HSE predicts that K₄NiO₄ in C2/m, No. 12 (spins alternating (001) planes) has a largest spin moment on one atom of 1.019 μB.
AFQMC predicts that PbSnSe₂ in Amm2, No. 38 has a cohesive energy of 3.495 eV/atom.
TASK gives HfTi₂MoC₂N₂ in C2, No. 5 (Imm2 order) a calculated band gap of 0.00 eV.
WC gives C₁₀H₈BrN₃O₂ in P2₁/m, No. 11 (+2% biaxial strain in the (001) plane) a calculated smallest direct gap of 2.452 eV.